DFT results

Compound, Symmetry, Theory, Mean Bader atomic volume of scandium [Å³], Mean Bader atomic volume of germanium [Å³]
Sc5Ge4, Pnma, r2SCAN, 11.9, 29.6